First-principles data

[HSE06-D3(BJ)//r2SCAN+rVV10] hydroxylated α-cristobalite SiO₂(101) surface with a single-silanol density of 4.9 OH/nm², etch step (*CH2)2(*O)SiF + HF(g) + HF(g) → (*CH2)(*O)SiF2 + *CH3 + HF(g) (HF breaking the Si-C back bond, with a second HF as the proton's relay; CH2 in place of two of the site's O neighbours), 1.63 nm^2 surface supercell (remark: r2SCAN+rVV10 missed its lab check on barriers): activation energy from the adsorbed state = 2.69 eV, transition-state energy relative to the separated reactants = 1.54 eV, reverse activation barrier relative to the adsorbed products = 2.74 eV
[HSE06-D3(BJ)//r2SCAN+rVV10] stepped Si(001)-(2×1) with rebonded SB steps, H-terminated except at the reaction site, reaction SiH2I2(g) → SiH2I* + I* (dissociative adsorption) at two neighbouring rebonded atoms at a step's foot (bare Si and bare Si), periodic surface cell, 4.73 nm² (remark: r2SCAN+rVV10 missed its lab check on barriers): activation energy from the adsorbed state = 0.06 eV, transition-state energy relative to the separated reactants = -0.85 eV, barrier for the reverse reaction = 2.36 eV